Calculated properties

## Tb4Ru3Cu (P4/mmm)
r²SCAN results
mass density: 10.54 g cm⁻³
ΔE vs. competing phases: -13 meV/atom
DOS(E$_{F}$): 0.38 per eV per atom

## intermetallic PuRhBi (Pnma)
r2SCAN+rVV10 results
mass density: 13.50 g cm⁻³
ΔE vs. competing phases: -44 meV/atom
E$_{coh}$ per atom: 4.64 eV atom⁻¹
DOS(E$_{F}$): 0.66 per eV per atom